First-principles data

Mg$_{3}$Cd$_{2}$HgS$_{6}$ (magnesium cadmium mercury sulfide) in Cm, Cd-site Cu (site 2 of 2), 1-in-6 replacement; r2SCAN meta-GGA; substitution energy 1.85 eV